DFT results

| Crystal | Space group | Case | Method | Remark | Result | experiment |
|---|---|---|---|---|---|---|
| LaYScAlO6 | R3 | - | vdW-DF-cx | - | directional harmonic mean hole mass ⟨1/m<sub>h</sub>*⟩⁻¹ 1.803 m_e | - |
| NiV2O6 | C2/c | neutral O interstitial, 36-atom cell | HSE06 | - | maximum host-atom displacement Δr<sub>max</sub> 0.434 Å | - |
| YB2C | Pbam | - | PBEsol | - | electronic DOS in a window of about ±0.4 eV centered on the Fermi energy 0.205 states/eV per atom; Hill shear modulus 148.8 GPa; modulus of elasticity (Hill average) 353.2 GPa; VRH Poisson's ratio 0.187; longitudinal wave velocity of the polycrystalline aggregate 8.930 km/s; polycrystalline transverse sound velocity 5.543 km/s | - |
| Pt<sub>5</sub>Nb<sub>4</sub>Ge<sub>5</sub> | C2, no. 5 | neutral Pt vacancy (V<sub>Pt</sub>) (7-fold site), 28-atom supercell | HSE06 | - | average outward movement of the atoms coordinating the defect site -0.150 Å; maximum host-atom displacement Δr<sub>max</sub> 0.307 Å | - |
| Ni<sub>2</sub>PtCo<sub>2</sub> | I4/mmm, no. 139 | - | PBEsol | - | c<sub>13</sub> 196.6 GPa; c<sub>33</sub> 305.7 GPa; c<sub>44</sub> 145.7 GPa; maximum site-projected spin moment 1.748 μB; VRH Poisson's ratio 0.304; longitudinal wave velocity of the polycrystalline aggregate 5.590 km/s | - |
| Ga<sub>3</sub>Co<sub>2</sub>V | P4/mmm, no. 123 | neutral vanadium on the Co site, supercell size: 24 atoms, reference: pure elements | PBEsol | - | E<sub>form</sub> 1.1 eV | - |
| Bi2Se2Te | - | S substituting for Se (3-fold site) in a sheet, 25% S | LDA | doubtful | electron affinity 4.7 eV | - |
| U2PN2 | P-3m1 | - | LDA | - | electronic DOS in a window of about ±0.2 eV centered on the Fermi energy 1.842 states/eV per atom; DOS spin polarization near E<sub>F</sub> 31.13 %; maximum site-projected spin moment 0.426 μB | ordered moment = 1.7 μB (for U, 4.2 K) |
| Ga<sub>3</sub>InTe<sub>3</sub>Se | P3m1, no. 156 | substitutional S on the Se site (S<sub>Se</sub>), 1/4 substitution | rev-vdW-DF2 | doubtful: the reference from which the result counts may be unsound | substitutional energy -0.2 eV | - |
| AuAgBa<sub>4</sub>O<sub>6</sub> | Cmcm, no. 63 | substitutional P on the O site (P<sub>O</sub>) (site 3 of 3), 1/12 substitution | SevenNet-0+D3(BJ) (machine-learned potential) | - | substitutional energy 4.1 eV | - |
| (110) BiNa<sub>2</sub>Rb surface | Fm-3m, no. 225 | 11.3 Å thick film | HISS | - | computed E<sub>g</sub> (direct) 0.545 eV | - |
| (010) La<sub>3</sub>PSe<sub>2</sub> surface | C2/m, no. 12 | 19.1 Å thick film | r2SCAN | - | vacuum work function 2.4 eV | - |
| Zn<sub>4</sub>Ca<sub>5</sub>Ge | P4/mmm, no. 123 | - | r²SCAN+SOC | - | electronic DOS in a window of about ±0.2 eV centered on the Fermi energy 0.598 states/eV per atom | - |
| WMoSr<sub>2</sub>O<sub>8</sub> | I-4m2, no. 119 | - | HSE06 | - | energy of mixing ΔE<sub>mix</sub> (reference states: SrWO<sub>4</sub> and SrMoO<sub>4</sub>, both in space group I41/amd) 0.061 meV/atom | - |
| La2CrGa6 | Fm-3m | - | PBEsol | not the ground state | electronic DOS in a window of about ±0.4 eV centered on the Fermi energy 0.498 states/eV per atom; DOS spin polarization near E<sub>F</sub> 21.90 %; maximum site-projected spin moment 1.909 μB | - |
| (11-20) In<sub>5</sub>NP<sub>4</sub> surface | R3m, no. 160 | 8.1 Å thick film | r2SCAN | - | valence band maximum below the vacuum level 5.5 eV | - |
| (110) Hf<sub>5</sub>C<sub>4</sub>N surface | C2/m, no. 12 | 12.3 Å thick film | HSE06 | - | electronic DOS in a window of about ±0.2 eV centered on the Fermi energy 0.194 states/eV per atom | - |
| VMnCoS<sub>4</sub> | Cm, no. 8 | - | PET-OMat-S (machine-learned potential) | - | ΔE<sub>f</sub> -0.7 eV per atom | - |
| Ni<sub>4</sub>Pt<sub>4</sub>CoFe | P4mm, no. 99 | - | PBEsol | without LO-TO splitting | highest phonon wavenumber at q = 0 (without LO–TO splitting) 276 cm-1 | - |
| YPtAg | Cmcm | - | PBEsol | - | electronic DOS in a window of about ±0.2 eV centered on the Fermi energy 0.433 states/eV per atom; Hill shear modulus 38.34 GPa; modulus of elasticity (Hill average) 103.8 GPa; VRH Poisson's ratio 0.354; longitudinal wave velocity of the polycrystalline aggregate 3.929 km/s; polycrystalline transverse sound velocity 1.870 km/s | - |
| cubic Sc2O3 | Ia-3 | Sr substituting for Sc (site 1 of 2), 1 in 16 | SevenNet-0 (machine-learned potential) | - | substitutional energy 3.7 eV | - |
| Cu5Ge | C2/m | neutral Cu-on-Ge antisite, 36-atom cell | r2SCAN | - | average outward movement of the atoms coordinating the defect site -0.022 Å; maximum host-atom displacement Δr<sub>max</sub> 0.036 Å | - |
| Pb<sub>3</sub>MgS<sub>3</sub>Se | R3m, no. 160 | substitutional P on the Se site (P<sub>Se</sub>), 1/4 substitution | r2SCAN | - | a-axis length 4.080 Å; cell parameter along the c axis 41.07 Å; ⟨d⟩ from the doped site to its 6 NNs 2.905 Å; volume change per atom -1.369 % | - |
| (10-10) Al<sub>2</sub>Mo<sub>3</sub>W<sub>3</sub> surface | R32, no. 155 | 6.0 Å thick film | HSE06 | doubtful: it includes the strain energy of another functional's geometry | surface energy γ 3.3 J/m2 | - |